First-principles data

According to LAK on r2SCAN geometries, a Ga atom (bonded to 4 O at 1.83 to 1.87 Å) in amorphous InGaZnO₄ with a low mass density of 5.24 g cm⁻³ (defect-free, quenched sample 2) (remark: such values missed their lab check; a learned potential made the glass) has a quadrupole coupling C_Q of ⁷¹Ga of 12.0 MHz.